First-principles data

| Compound | Case | Method | Remark | Isotropic ¹⁷⁷Hf hyperfine coupling a [MHz] | Axial ¹⁷⁷Hf hyperfine coupling b (A∥ = a + 2b) [MHz] |
|---|---|---|---|---|---|
| monoclinic hafnium dioxide | W–O defect pair (W(Hf)–O(i)), charge +1, spin 1/2, about C1 symmetry, nucleus: Hf with 7 O at 2.05 to 2.27 Å, 3.05 Å from the atom with the most spin | DD-PBE0 on HSE06 geometries | this charge is never the stable one; the isotropic part lacks core polarization | -10.4 | -0.35 |